* bare TiN(100) against amorphous SiO₂ terminated by 4.1 OH per nm², initial uptake of bis(cyclopentadienyl)ruthenium after the inhibitor butanethiol (100 Pa; a full layer wherever it stays), precursor partial pressure 10 Pa: transition-state theory on rev-vdW-DF2//r2SCAN+rVV10 (no better than guessing on published processes) (remark: this method missed its lab check on sticking probabilities; first steps on ideal surfaces, not a film's selectivity; one patch of a glass that a learned potential made; the slab has a lower form; this approach missed its lab check on selectivity; uptake on TiN(100) is rough) log10 of the uptake rate on TiN(100) over that on SiO2 (150 °C) -52.5, log10 of the uptake rate on TiN(100) over that on SiO2 (250 °C) -43.3, log10 of the uptake rate on TiN(100) over that on SiO2 (350 °C) -36.9